rhombohedral Zn17Dy2 (R-3m) by DFT (r2SCAN) -> unscreened free-electron (Drude) plasma energy 4.46 eV, minimum unscreened plasma energy over polarizations 4.37 eV, lowest bulk plasmon energy 12.70 eV, −ε_1/ε_2 at 633 nm 0.01, solar absorptance α_s (opaque) 35 %, visible transmittance T_vis at a film thickness of 10 nm 14 %
orthorhombic Ga3ZnY2 (Imm2) by DFT (r2SCAN) -> unscreened free-electron (Drude) plasma energy 4.63 eV, minimum unscreened plasma energy over polarizations 4.46 eV, lowest bulk plasmon energy 14.09 eV, solar absorptance α_s (opaque) 45 %, visible transmittance T_vis at a film thickness of 10 nm 30 %, width of the energy range where the principal components of Re ε differ in sign 0.00 eV
BaRh3In2 (P6/mmm) by DFT (r2SCAN) -> unscreened free-electron (Drude) plasma energy 4.78 eV, minimum unscreened plasma energy over polarizations 3.26 eV, lowest bulk plasmon energy 10.31 eV, −ε_1/ε_2 at 633 nm 0.28, solar absorptance α_s (opaque) 40 %, visible transmittance T_vis at a film thickness of 10 nm 34 %
tetragonal RhBaPF (P4/nmm) by DFT (r2SCAN) -> unscreened free-electron (Drude) plasma energy 3.28 eV, minimum unscreened plasma energy over polarizations 0.10 eV, lowest bulk plasmon energy 12.50 eV, solar absorptance α_s (opaque) 64 %, visible transmittance T_vis at a film thickness of 10 nm 45 %, width of the energy range where the principal components of Re ε differ in sign 0.47 eV
orthorhombic PtCaGe2 (Cmcm) by DFT (r2SCAN) -> unscreened free-electron (Drude) plasma energy 3.81 eV, minimum unscreened plasma energy over polarizations 2.89 eV, solar absorptance α_s (opaque) 47 %, visible transmittance T_vis at a film thickness of 10 nm 32 %, ⟨ε_2^inter⟩ (800–2500 nm) 27
hexagonal BiZn3Ba3 (P6_3/m) by DFT (r2SCAN) -> unscreened free-electron (Drude) plasma energy 2.21 eV, minimum unscreened plasma energy over polarizations 0.64 eV, lowest bulk plasmon energy 9.43 eV, solar absorptance α_s (opaque) 50 %, visible transmittance T_vis at a film thickness of 10 nm 34 %, width of the energy range where the principal components of Re ε differ in sign 0.41 eV
Sr3CoMn2O9 (C2/m) by r²SCAN+U -> unscreened free-electron (Drude) plasma energy 1.75 eV, minimum unscreened plasma energy over polarizations 1.63 eV, lowest bulk plasmon energy 0.81 eV, optical transparency window width ΔE above the plasmon 0.36 eV, solar absorptance α_s (opaque) 71 %, visible transmittance T_vis at a film thickness of 10 nm 41 %
monoclinic Ga2In2Mg3 (C2/m) by DFT (r2SCAN) -> unscreened free-electron (Drude) plasma energy 6.69 eV, minimum unscreened plasma energy over polarizations 5.01 eV, lowest bulk plasmon energy 12.01 eV, −ε_1/ε_2 at 633 nm 1.5, solar absorptance α_s (opaque) 16 %, visible transmittance T_vis at a film thickness of 10 nm 13 %
TiCu4Al (Cmmm) by DFT (r2SCAN) -> unscreened free-electron (Drude) plasma energy 3.70 eV, minimum unscreened plasma energy over polarizations 3.09 eV, lowest bulk plasmon energy 14.68 eV, solar absorptance α_s (opaque) 46 %, visible transmittance T_vis at a film thickness of 10 nm 22 %, width of the energy range where the principal components of Re ε differ in sign 0.00 eV
rhombohedral TiCrN2 (R-3m) by DFT (r2SCAN) -> unscreened free-electron (Drude) plasma energy 4.52 eV, minimum unscreened plasma energy over polarizations 3.70 eV, lowest bulk plasmon energy 12.15 eV, solar absorptance α_s (opaque) 53 %, visible transmittance T_vis at a film thickness of 10 nm 49 %, width of the energy range where the principal components of Re ε differ in sign 0.19 eV
tetragonal Ir4ScLa2Sb3 (P-4m2) by DFT (r2SCAN) -> unscreened free-electron (Drude) plasma energy 2.32 eV, lowest bulk plasmon energy 14.49 eV, solar absorptance α_s (opaque) 54 %, visible transmittance T_vis at a film thickness of 10 nm 28 %, width of the energy range where the principal components of Re ε differ in sign 0.00 eV, ⟨ε_2^inter⟩ (800–2500 nm) 22
orthorhombic In5Y6Li (Cmmm) by DFT (r2SCAN) -> unscreened free-electron (Drude) plasma energy 2.17 eV, minimum unscreened plasma energy over polarizations 1.99 eV, lowest bulk plasmon energy 12.31 eV, −ε_1/ε_2 at 633 nm 0.00, solar absorptance α_s (opaque) 44 %, visible transmittance T_vis at a film thickness of 10 nm 21 %